DFT results

Be on the Ga site complexed with an O-site vacancy in beta-Ga<sub>2</sub>O<sub>3</sub> (C2/m) (q = 0, S = 1/2, Ga site (4 O neighbors, d<sub>avg</sub> = 1.84 Å) and O site (3 Ga neighbors, d<sub>avg</sub> = 1.91 Å), near-Cs symmetry) was studied in PBEsol on HSE06 geometries (remark: this charge is never the stable one), where its net spin on all the Be atoms equals 0.03 electrons, its net spin on all the Ga atoms equals 0.51 electrons and its net spin on all the O atoms equals 0.46 electrons.